Simulation summary

| Formula | System | Theory | Remark | Result |
|---|---|---|---|---|
| first reaction intermediate formed when HF breaks the Si-O bond of Si(OH)3-OSi(OH)3 (a model cluster for SiO2) in water | 1 further explicit water, etchant at 1 mol/L, associative path; at this point: adduct | B3LYP-D4/C-PCM | - | Si–O distance to the leaving group 1.737 Å; new Si–F bond length 1.719 Å; angle between the newly bound group and the leaving group at the reaction center 176 degrees |
| 1st intermediate of Si-Ge cleavage by aq. NH2O⁻ (Si(GeH3)3-GeH3, cluster model for SiGe) | 3 further explicit waters, etchant at 1 mol/L, associative path; at this point: adduct | ωB97M-V/SMD//B3LYP-D4 | - | Wiberg bond index of the Si–Ge bond to the leaving group 0.94; IAO partial charge of the central Si 0.37 e; IAO-derived partial atomic charge on the Ge being displaced 0.19 e; bond order (Wiberg) of the new Si–O linkage 0.38 |
| O dangling bond (backed by one Si) with added H near the interface of SiO2 on Si0.5Ge0.5(001) strained to Si | d_int = 5.5 Å (in a-SiO2, from interface #1) | DFT-HSE06 | one site in one model; a lower structure may be missing; this method missed its lab check | H binding energy (positive if bound) relative to interstitial H 5.4 Å into amorphous SiO2, Fermi level at the VBM of Si0.5Ge0.5 3.82 eV; hydrogen binding energy relative to the interstitial 5.4 Å inside amorphous SiO2, with the Fermi level at the middle of the Si0.5Ge0.5 band gap (positive if bound) 3.82 eV; H passivation (binding) energy vs. interstitial H at 5.4 Å depth in amorphous SiO2, EC − EF = 0 in Si0.5Ge0.5, positive if bound 3.22 eV |
| W-for-Ru substitution at the CSL interface of RuAl(110) and WC-type TaN(0001) (Ta-terminated) | on the highest-compression Ru site, 1 solute per 1.51 nm², 6:10 surface-cell ratio, 24.7° in-plane rotation, TaN under 1.6% and -0.5% strain | DFT-r2SCAN | not checked against measurements; an idealized interface, with no sites tried inside the TaN | energy change on moving the solute from a substitutional site in bulk RuAl to the segregation site 0.41 eV |